DFT results

We ran r²SCAN+rVV10 on MoO2Br2 adsorbed on wz-CoO(0001) with 5.7 bridging OH nm⁻², as a model of the native oxide on cobalt (1.40 nm² supercell) (remark: includes a rearrangement of the surface) and found that its shortest distance from the molecule's Mo to the surface's O is 1.79 Å, its shortest distance from the molecule's Br to the surface's Co is 2.46 Å, its shortest distance from the molecule's O to the surface's Co is 1.95 Å, its elongation of the molecule's most stretched Mo-Br bond on adsorption is 17 % and its net Bader charge of the adsorbed molecule is -0.54 e.